Calculated properties

| formula | symmetry | case | functional | remark | result |
|---|---|---|---|---|---|
| InCu2Sc3 | P4/mmm, tetragonal | - | r2SCAN+SOC | - | volume per atom 18.7 Å³ per atom |
| CuAsS | P-3m1, trigonal | -0.8% (10-10) biaxial strain | PBEsol | - | DOS near EF (about ±0.2 eV) 0.266 states/eV per atom; ΔE vs. the undeformed cell 0.640 meV/atom; mean in-plane stress (negative in compression) -0.819 GPa |
| B3P2N | P3m1, trigonal | - | LDA | - | volume per atom 9.5 Å³ per atom |
| InVF3 | Pm-3m, cubic | -2% (111) biaxial strain | PBE0 | - | volume per atom 14.6 Å³ per atom |
| ZnAgAu2 | P4/mmm, tetragonal | 8 GPa | r2SCAN | - | minimum optical phonon frequency ω_min at the Γ point (imaginary modes negative) 69.41 1/cm |
| SnSi3 | Cmcm | - | PBEsol on HSE06 bands+SOC | - | orientation-averaged electron mobility at 300 K 937.4 cm² V⁻¹ s⁻¹; isotropically averaged hole mobility (T = 300 K) 2377 cm² V⁻¹ s⁻¹ |
| Sc2Sr2O5 | C2/m, monoclinic | 10 GPa | r2SCAN | without LO-TO splitting | highest Γ-point phonon frequency 626 1/cm |
| BiAgLi2S4 | I-42m, tetragonal | - | PBEsol | - | harmonic mean of the directional hole effective masses 0.313 mₑ; polycrystalline shear modulus in the Voigt-Reuss-Hill approximation 11.17 GPa; E_Hill 30.49 GPa; single-crystal elastic constant C11 51.07 GPa; single-crystal elastic constant C12 41.87 GPa |
| Hf4ZnAlC2 | P-6m2 | - | SevenNet-0 (machine-learned potential) | - | minimum optical phonon frequency ω_min at the Γ point (imaginary modes negative) 36.07 1/cm |
| CuZr2Ge | P4/mmm, tetragonal | - | HSE06 | - | E_f -0.44 eV per atom |
| Pt2Ru4WTa | C2/m, monoclinic | - | LDA | - | DOS near EF (about ±0.2 eV) 0.741 states/eV per atom |
| V3AlC2 | P63/mmc | - | optB86b-vdW | - | DOS near EF (about ±0.4 eV) 0.519 states/eV per atom |
| GaCu3Ba2 | Pmm2, orthorhombic | - | MACE-MPA-0 (machine-learned potential) | - | minimum optical phonon frequency ω_min at the Γ point (imaginary modes negative) 54.19 1/cm |
| ZnNa2KH5 | Immm, orthorhombic | biaxially strained by -1.5% in the (001) plane, cell otherwise fixed | r2SCAN | - | ε(0) 12.7 |
| ZnY4Ge3 | P4/mmm, tetragonal | - | PET-OMat-S (machine-learned potential) | - | polycrystalline shear modulus in the Voigt-Reuss-Hill approximation 13.60 GPa; E_Hill 38.17 GPa; single-crystal elastic constant C11 83.62 GPa; single-crystal elastic constant C12 46.69 GPa; single-crystal elastic constant C13 61.79 GPa; single-crystal elastic constant C33 89.20 GPa |
| CoMnS2 | P-4m2, tetragonal | - | LAK | doubtful: it includes the strain energy of another functional's geometry | E_f -0.23 eV per atom |
| InAuNi | F-43m, cubic | - | PET-OMat-S (machine-learned potential) | - | E_f -0.07 eV per atom |
| Au2Cu3 | I4/mmm | - | SevenNet-0 (machine-learned potential) | - | minimum optical phonon frequency ω_min at the Γ point (imaginary modes negative) 64.68 1/cm |
| B2 TiCo | Pm-3m | - | PET-OMat-S (machine-learned potential) | - | volume per atom 13.3 Å³ per atom |
| Ni5Ge | P2/m, monoclinic | - | SevenNet-0 (machine-learned potential) | - | volume per atom 11.2 Å³ per atom |
| Sr4BaO5 | C2/m, monoclinic | - | r2SCAN | - | computed smallest direct gap 3.451 eV |
| Nb3Ta3As3Sb2P | C2, monoclinic | -1.5% (001) biaxial strain | BEEF-vdW | - | volume per atom 18.2 Å³ per atom |
| SnCSi | P3m1, trigonal | - | r2SCAN | - | DOS near EF (about ±0.2 eV) 0.314 states/eV per atom |
| NiTiSi | C2/m, monoclinic | - | HSE03 | - | DOS near EF (about ±0.2 eV) 0.524 states/eV per atom |
| LuNaO2 | P63/mmc, hexagonal | 6 GPa | r2SCAN | - | computed smallest direct gap 4.426 eV |
| CdO | P63/mmc, hexagonal | - | LDA | - | DOS near EF (about ±0.2 eV) 0.142 states/eV per atom; ΔE relative to the B1 phase 46.69 meV/atom |
| ZnNa2SiSe2S2 | C2, monoclinic | - | PBEsol | - | average nearest-neighbor distance at the 4-coordinate Na site 2.884 angstrom |
| GaPdPt2 | P4/mmm, tetragonal | - | PET-OMat-S (machine-learned potential) | - | minimum optical phonon frequency ω_min at the Γ point (imaginary modes negative) 60.82 1/cm |
| rocksalt ZnO | - | - | HSE06+D3(BJ) | - | highest Gamma-point phonon wavenumber of the calculated cell 566.1 1/cm |
| ZnNa2GeSeS3 | Cm, monoclinic | lattice fixed to that of Na2ZnSnSeS3 | r2SCAN | without LO-TO splitting | highest Γ-point phonon frequency 353 1/cm |
| Pb2Cd3MgO8 | R-3m, rhombohedral | - | PBEsol+D3(BJ) | doubtful: it includes the strain energy of another functional's geometry | E_f -1.25 eV per atom |
| AlLuLi2O4 | I-42m, tetragonal | - | PBEsol | - | K0 104 GPa |